According to DFT-PBE, CoNi4Si10 (C2/m) (+3% uniaxial strain along [010]) has a lattice constant a of 12.68 Å, a lattice constant b of 3.948 Å, a lattice constant c of 9.330 Å, a density of 4.757 g/cm³, a mean distance to the nearest neighbour of 2.331 Å and a shortest distance from Si to its first shell of neighbours of 2.312 Å.
According to PET-OMat-S (machine-learned potential), Pb6Se5Te (P-6m2) has a bulk modulus of 36 GPa.